Computed values

Task: estimate the PBEsol result for N diffusion along the (20-21)[1-210] symmetric tilt grain boundary in hcp Ru (remark: the same calculation in r2SCAN missed its lab check).
Answer: energy of the segregated solute minus that at its most stable site in bulk Ru -1.32 eV